{"compound": "C22H18N4O6S2", "space_group": "P2_1/c", "system": "+1.5% strain applied along the [100] axis", "method": "CAM-B3LYP", "remark": "doubtful: the k-mesh, or the interpolation on it, may be too coarse", "calculated smallest direct gap [eV]": 4.495}
{"compound": "Ti2Mn3Al", "space_group": "Cmmm", "method": "DFT-r2SCAN", "remark": "doubtful", "net moment [μB/atom]": 0.90}
{"compound": "Ni2PtAl3", "space_group": "P3m1", "method": "HSE03", "calculated band gap [eV]": 0.00}
{"compound": "MgAl2GeO6", "space_group": "R3", "method": "DFT-PBEsol", "volume [Å³/atom]": 9.1}
{"compound": "C16H10ZnN4S4", "space_group": "C2", "method": "HSE06+D3(BJ)", "calculated smallest direct gap [eV]": 3.691, "hole mass (harmonic mean over directions) [m_e]": 3.771}
{"compound": "Rb3NiO2", "space_group": "P42/mnm", "system": "+1.5% uniaxial strain along [110]", "method": "DFT-r2SCAN", "net moment [μB/atom]": 0.17}
{"compound": "NiSn4", "space_group": "P3121", "system": "on the lattice of IrSn4", "method": "DFT-PBEsol", "bulk modulus [GPa]": 63}
{"compound": "PtNiSi", "space_group": "P4/nmm", "method": "AM05+SOC", "density of states within about 0.2 eV of the Fermi level [states/eV per atom]": 0.115}